DFT results

DFT-r2SCAN predicts that orthorhombic Ac2PtZn3 (Pmm2, no. 25) has a D(EF) of 0.66 per eV per atom.
DFT-r2SCAN gives tetragonal YAgIn3 (I4mm, no. 107) a D(EF) of 0.20 per eV per atom.
DFT-r2SCAN gives LaY2Ge4 (Immm) a D(EF) of 0.39 per eV per atom.
DFT-r2SCAN gives orthorhombic ordered Ba0.5Sr0.5Pt (Amm2, no. 38) a D(EF) of 0.10 per eV per atom.
DFT-r2SCAN predicts that orthorhombic Mg3Pd2Ga3 (Cmcm, no. 63) has a D(EF) of 0.32 per eV per atom.
DFT-r2SCAN gives orthorhombic NbW3Mo2 (Imma, no. 74) a D(EF) of 0.40 per eV per atom.
DFT-r2SCAN gives monoclinic Rh2Cu (C2/m, no. 12) a D(EF) of 1.08 per eV per atom.
DFT-r2SCAN gives tetragonal RhPt4Cu3 (I4/mmm, no. 139) a D(EF) of 0.58 per eV per atom.
DFT-r2SCAN gives monoclinic PdAu6In2 (C2/m, no. 12) a D(EF) of 0.28 per eV per atom.
DFT-r2SCAN predicts that tetragonal LaAuAl5 (P4/mmm, no. 123) has a D(EF) of 0.28 per eV per atom.
DFT-r2SCAN gives orthorhombic Nb2Pd8Ge (Immm, no. 71) a D(EF) of 0.42 per eV per atom.
DFT-r2SCAN gives orthorhombic Y6NiPd (Pmc2_1, no. 26) a D(EF) of 0.82 per eV per atom.
DFT-r2SCAN gives tetragonal Ca2RuZnN (P4/mmm, no. 123) a D(EF) of 0.44 per eV per atom.
r2SCAN+rVV10 predicts that monoclinic Sr6Ge2NS (P2_1/c, no. 14) has a D(EF) of 0.57 per eV per atom.
r2SCAN+rVV10 predicts that rhombohedral Bi8Se3 (R-3m, no. 166) has a D(EF) of 0.061 per eV per atom.
r2SCAN+rVV10 gives tetragonal La5AlS4 (I4/m, no. 87) a D(EF) of 0.39 per eV per atom.